Calculated properties

Within DFT-PBEsol, Au4Cu3Li (I4/mmm, #139) is found to have a volume of 14.2 Å3/atom. LiS8 (Cm, #8) (external pressure of 1.5 GPa) was studied in PET-OMAD-S (machine-learned potential), where its volume equals 19.9 Å3/atom. In4Al3Sb7 (R3m, #160) (ordered R3m structure with 29% unlike-atom pairs) was studied in PET-OMat-S (machine-learned potential), where its volume equals 33.7 Å3/atom. W5Ta (P4/mmm, #123) was studied in rMS-RPBEl, where its volume equals 16.1 Å3/atom.